DFT results

Bi3SbO2Se4 (space group Cm) / DFT (PBEsol) / hole effective mass mh* harmonically averaged over directions: 0.611 m_0 / polycrystalline shear modulus in the Voigt-Reuss-Hill approximation: 20.13 GPa / Hill Young's modulus EH: 52.47 GPa / ω_max(Γ) of the simulation cell: 490.9 cm^-1 / Poisson's ratio νH in the Hill approximation: 0.304 / polycrystalline longitudinal sound velocity: 3.062 km/s
Zr2Ti2PdPt3Si4 (space group Fmm2) / PET-OMat-S (machine-learned potential) / bulk modulus B0: 148 GPa
Li4AgAu3O4 (space group C2/m) / HSE06 hybrid DFT / E_f: -0.89 eV atom⁻¹
BePb4SSe4 (space group R3m) / r2SCAN meta-GGA / V/N: 32.3 Å³/atom